First-principles data

Within DFT-r2SCAN, a periodically ordered alloy containing 1 Sn_Si per 16 Si lattice sites in elemental silicon in Fd-3m (charge-neutral Si15Sn cell with F-43m symmetry, sheared on the (111) plane in the [11-2] direction, remaining stresses relaxed to zero) is found to have a length of the most stretched Si–Sn bond at 38.5% shear strain of 2.640 Å, a length of the most stretched Si–Sn bond at 40.2% shear strain of 2.658 Å and a length of the most stretched Si–Sn bond at 42% shear strain of 2.686 Å.